First-principles data

According to r2SCAN+rVV10, the ligand transfer F* + CCl4 → Cl* + CFCl3, which hands Cl to the added Al atom (originally bonded to 5 F) on α-AlF3(01-12) with one extra AlF3 formula unit (surface area of 1.92 nm² per cell) (remark: this method missed its lab check on barriers; a higher saddle may lie on the way; the barrier may be largely the molecule's release from another site; the products lie above the transition state) has an E(TS) − E(adsorbed state) of 1.31 eV and an energy of the TS referenced to the separated reactants of 0.58 eV.
According to r2SCAN+rVV10//rev-vdW-DF2, CH3OH* decomposition to CH2OH* and H* on the (211) face of rhodium carrying 1.7 acetylacetonate groups per square nanometer (1.78 nm² cell, acac: acetylacetonate) (remark: the same calculation in rev-vdW-DF2 missed its lab check on clean surfaces' barriers; the barrier may be too high, as the path starts above the reactants' lowest state; the slab's lower magnetic state isn't used; the clean surface's cell may differ in width) has a transition-state energy relative to that on the clean surface, both referenced to the gas phase of 0.10 eV.